Calculated properties

Nb2PbLi2O7 (I4/mmm, no. 139) by DFT-PBEsol => formation enthalpy -2.4 eV per atom
Hf2CaBaO6 (P4/mmm, no. 123) by MS2 (remark: doubtful: it includes the strain energy of another functional's geometry) => formation enthalpy -3.5 eV per atom